Within HSE06, Mg10TiSnO8(BO3)4 (C2/m) is found to have a formation energy of -2.74 eV/atom.